ScO2 in C2/m, #12 was studied in r2SCAN, where its ΔH_f equals -3.15 eV/atom.
Within SOGGA, KRbTlI3 in C2/c, #15 is found to have a ΔH_f of -1.29 eV/atom.